Calculations on a Ga atom (neighbours O at 1.87, 1.90, 1.94 and 2.04 Å; H at 1.70 Å; nearest metal Ga at 3.04 Å; 1.7 Å from the defect) at an O vacancy holding two H (charge 0; as two H on metals; the missing O was bonded to 2 In and 2 Ga; nearest metals Ga at 1.8 Å, In at 2.1 Å, Ga at 2.4 Å, In at 2.5 Å and In at 3.6 Å) in InGaZnO$_{4}$ (amorphous, quench rate = 270 K/ps) with r2SCAN (remark: not checked against measurements; a learned potential made the glass; with the core hole its sign may differ) yield an initial-state ΔBE(Ga 1s) vs. the Ga mean in the defect-free film of 0.47 eV and a Ga 1s binding energy shift in the initial-state approximation, relative to the same atom without the defect of 0.40 eV.